Calculated properties

* Ti₂ZrCo₃ (P4/mmm): HSE06 density of states N(E) averaged over approximately E_F ± 0.2 eV 0.566 states/eV per atom
* Ti5Pt (Cmmm): r²SCAN density of states N(E) averaged over approximately E_F ± 0.2 eV 1.173 states/eV per atom
* RuCuAl₃ (I4mm): PBEsol density of states N(E) averaged over approximately E_F ± 0.2 eV 0.263 states/eV per atom
* BaCaPt (P4/nmm): SOGGA (remark: doubtful) density of states N(E) averaged over approximately E_F ± 0.2 eV 0.536 states/eV per atom
* FeSn4 (P4/mcc), +0.5% biaxial strain in the (001) plane: N12 density of states N(E) averaged over approximately E_F ± 0.2 eV 0.465 states/eV per atom
* La₂PtAs₂ (P6₃/mmc): LAK density of states N(E) averaged over approximately E_F ± 0.2 eV 0.131 states/eV per atom
* LuScP₂ (R3̄m): PBEsol+SOC density of states N(E) averaged over approximately E_F ± 0.2 eV 0.130 states/eV per atom
* ZrMoSnS₆ (P3m1): optPBE-vdW density of states N(E) averaged over approximately E_F ± 0.2 eV 0.234 states/eV per atom